Simulation summary

With r2SCAN meta-GGA, we obtain for a vacancy of C next to a vacancy of Si in 3C-SiC [F-43m] (in its lowest form at each charge) (remark: not checked against measurements) a lowest diagonal component of the elastic dipole tensor in its principal axes, for charge state -1 and a Fermi level at the valence band edge (positive if it swells the crystal) of -7.2 eV, a middle eigenvalue of the elastic dipole tensor, charge state -1, EF at the valence band maximum (positive for lattice expansion) of 1.2 eV and a maximum eigenvalue of the elastic dipole tensor Pij for q = -1 and EF = E_VBM (positive = expansive) of 1.4 eV. With a collision-limit estimate on ωB97M-V//PBE0-D3(BJ), we obtain for the gas-phase reaction HfCl(OH)3 → Hf(OH)3 + Cl (remark: not checked against measurements) a log10 k∞ (s⁻¹), upper bound, 200 °C of -40.9, a log10 k∞ (s⁻¹), upper bound, 300 °C of -31.0 and a log10 k∞ (s⁻¹), upper bound, 400 °C of -24.0. With rev-vdW-DF2, we obtain for single Sr adatom on a free-standing pristine 1H-NbS2 monolayer (at the relaxed adatom position) a QB(Sr) of 1.51 e, a Hirshfeld-partitioned spin magnetization on Sr of 0.00 Bohr magnetons, a net spin moment of 0 Bohr magnetons and a shortest Sr-S distance of 2.72 Å. Calculations on the surface reaction Ti(CH3)Cl3* + AlCl3* → Ti(CH3)Cl2* + AlCl4* on the Al-terminated γ-TiAl(110) surface with RPBE//rev-vdW-DF2 (remark: this method puts whole depositions too far uphill; may include the slab's own magnetism) yield a reaction energy relative to isolated adsorbed species, without coadsorbate interactions of 0.70 eV. Calculations on the gas-phase reaction YI3 + H2O → YI2(OH) + HI with r²SCAN-D4//PBE0-D3(BJ) (remark: not checked against measurements; the saddle lies below the separated products; the reactants first form a complex; the barrier from the reactants' complex may be much higher) yield a one-step barrier height in enthalpy at 298 K with respect to the free reactants of -24.3 kJ mol⁻¹. With HSE06 hybrid DFT, we obtain for interstitial H in amorphous In-Zn oxide (In:Zn = 1:1) (162-atom sample no. 5) (remark: a learned potential made the glass; not checked against measurements; the RPA puts such levels lower in energy) an energy below the CB edge at which the formation energies of the most stable +1 site and the most stable -1 site cross (hydride only for charge -1) of -1.11 eV and a CTL (+1/-1) depth from the CBM, most stable site at each charge of -0.91 eV. With r²SCAN+rVV10, we obtain for B-substituted wurtzite Al0.75Sc0.25N (8.33% cation-site substitution) (biaxially strained (+2%) (0001) film, single Al32Sc12B4N48 SQS, coherent polarization reversal through the layered hexagonal phase) a spontaneous polarization Ps (half the switched charge along c) of 110.0 μC/cm2, a mean anion displacement relative to the cations of 1.000 Å and an average dynamical charge per anion along the switching path of -3.08 e. With HSE06 hybrid DFT, we obtain for an O atom (bonded to 2 Al at 1.75 to 1.84 Å and 1 Hf at 2.28 Å; 0.8 Å into the amorphous Al2O3 from the interface) in a stack of amorphous Al2O3 with an orthorhombic Hf0.5Zr0.5O2(100) overlayer (remark: one small model of the interface; the alloy is an ordered stand-in) a net charge on O from ground-state IAO population analysis of -0.90 e. With scalar-relativistic r²SCAN, we obtain for a two-atom system of uncharged I and Tl in free space (lowest-energy state found, ratio of the interatomic potential to the unscreened nuclear repulsion) (remark: not checked against measurements) a Coulomb screening function at an internuclear distance of 0.4 Å of 0.0590, a Coulomb screening function at an internuclear distance of 0.45 Å of 0.0466, a Coulomb screening function at an internuclear distance of 0.5 Å of 0.0377, a Coulomb screening function at an internuclear distance of 0.6 Å of 0.0255, a Coulomb screening function at an internuclear distance of 0.7 Å of 0.0173 and a Coulomb screening function at an internuclear distance of 0.8 Å of 0.0120. With r2SCAN meta-GGA, we obtain for the point defect Al_i in cubic Al2Y [Fd-3m, cubic] (interstitial void site, not a split interstitial, lowest-energy configuration found) a defect relaxation volume (96-site supercell) of 26.4 Å3. With PBE0-D3(BJ)//ωB97X-D3(BJ), we obtain for the gas-phase DEA reaction ZrF4(CO) + e⁻ → ZrF3(CO) + F⁻ (remark: not checked against measurements) a thermodynamic threshold energy at 0 K of 2.90 eV. Calculations on polar orthorhombic (Pca21) ZrO2 with Gd on 3.12% of the cation sites and Nb on 3.12% of the cation sites (stress-free, one quasi-random Zr30GdNbO64 cell, uniform polarization reversal through the tetragonal structure) with DFT-LDA (remark: the same calculation in r2SCAN+rVV10 missed its lab check; real films switch at far lower fields) yield an intrinsic switching field from the maximum slope of the energy path, forward of 10.1 MV/cm and a homogeneous-switching coercive field from the path's steepest slope, backward of 10.3 MV/cm.